DFT results

PbSiH2F8 [C2/m]
functional: r²SCAN+rVV10 shifted to the HSE06 gap
threshold energy for direct absorption of 1 per micrometer: 6.57 eV
computed E<sub>onset</sub> − E<sub>g</sub>: 0.18 eV
threshold energy for direct absorption of 10 per micrometer: 6.99 eV
coefficient of direct absorption for 589 nm light: 0.00 per μm
limiting efficiency of a 0.5-micrometre-thick solar cell based on the direct absorption spectrum: 0.0 %

LiAgSnBr<sub>4</sub> [Imma]
functional: r²SCAN+rVV10 shifted to the HSE06 gap
threshold energy for direct absorption of 1 per micrometer: 3.54 eV
computed E<sub>onset</sub> − E<sub>g</sub>: 0.17 eV
threshold energy for direct absorption of 10 per micrometer: 3.85 eV
coefficient of direct absorption for 589 nm light: 0.00 per μm
limiting efficiency of a 0.5-micrometre-thick solar cell based on the direct absorption spectrum: 1.0 %